1. SiH₃ on Si-terminated TaSi₂(101̄2) with 17.7 Ta atoms per nm² preadsorbed, cell cross-section 1.53 nm^2: rev-vdW-DF2 (remark: an adsorbed state may be short-lived; the layer has a lower arrangement that the search missed) minimum adsorbate–surface Si–Ta distance 2.56 Å, minimum adsorbate–surface H–Ta distance 1.96 Å, r_max(Si–H), adsorbate-internal bonds 1.67 Å